Compound  Symmetry  Functional  Result
Hf<sub>2</sub>TiVO<sub>8</sub>  P-42m, no. 111  DFT-PBEsol  net moment 0.08 μB per atom
Pb<sub>2</sub>HfTiO<sub>6</sub>  P4mm, no. 99  MACE-MPA-0 (machine-learned potential)  volume 14.0 Å³ per atom